First-principles data

PBE+D3(BJ) gives Si3C2Ge (Pmm2) (+0.8% isotropic strain within the (010) plane) a DOS within ~0.4 eV of E_F of 0.139 states/eV per atom.

GFN1-xTB (tight binding) predicts that TaW2MoSe8 (Pmm2) (+2% isotropic strain within the (010) plane) has a DOS within ~0.4 eV of E_F of 0.288 states/eV per atom, a strain energy per atom of 8.445 meV/atom and a ⟨σ_∥⟩ (tension positive) of 3.476 GPa.

PBE+D3(BJ) predicts that Ti2Pt2SSe7 (P3m1) (applied [1-100]–[11-20] shear of +1.8%) has a DOS within ~0.4 eV of E_F of 0.329 states/eV per atom, a strain energy per atom of 0.957 meV/atom and a shearing stress (τ) of 0.831 GPa.

GGA-PBE gives VWO4 (Pmn21) (using the NbWO4 cell parameters) a DOS within ~0.4 eV of E_F of 0.407 states/eV per atom and a degree of spin polarisation around E_F of 42.85 %.

GGA-PBEsol predicts that Ta2Nb3TiC6 (Pm) (-2.4% uniaxial strain along [010]) has a DOS within ~0.4 eV of E_F of 0.333 states/eV per atom, a strain energy per atom of 10.79 meV/atom and a uniaxial stress σ (positive in tension) of -13.19 GPa.

GGA-PBEsol gives δ-MoN (P63mc) (-1.5% uniaxial strain along [0001]) (remark: doubtful: the average over energy may be far from the value at the Fermi level itself, and can even change the other way) a DOS within ~0.4 eV of E_F of 0.386 states/eV per atom.

GGA-PBEsol gives IrAl5 (R-3c) a DOS within ~0.4 eV of E_F of 0.412 states/eV per atom.

DFT-LDA predicts that MnFePtNi (Pmm2) (-1.5% (001) biaxial strain, out-of-plane dimension fixed) has a DOS within ~0.4 eV of E_F of 1.103 states/eV per atom and a highest spin moment of any atom of 3.198 Bohr magnetons.